crystal  space group  functional  theoretical least direct gap [eV]  theoretical band gap with spin-orbit coupling [eV]  theoretical least direct gap with spin-orbit coupling [eV]
BaYIO6  P312  HSE06  4.17  4.17  4.17